Formula, Symmetry, Method, Density of states within about 0.4 eV of the Fermi level [states/eV per atom]
La4AsTe3, #65, DFT (PBEsol), 0.552
Ag2MgTeSe4, #74, OFR2, 0.335